hybrid DFT (HSE06) run on Ca2Ga3Al (space group Cm, #8) finished: calculated E_gap = 0.00 eV
DFT (r2SCAN) run on CeO2, (111) thin film, about 9 Å thick, with S for the outermost O finished: VBM depth below vacuum = 7.85 eV
TM run on Ba2LaRuO6 (space group P-1, #2), Na_Ba defect, 1 in 6 (remark: not the ground state) finished: calculated maximum bandgap in the neighbourhood of the Fermi energy = 0.266 eV, calculated E_LUMO − E_HOMO = 0.000 eV
r²SCAN+D3(BJ) run on CaIn2Ir4Ge4 (space group I-42m, #121) finished: calculated E_gap = 0.15 eV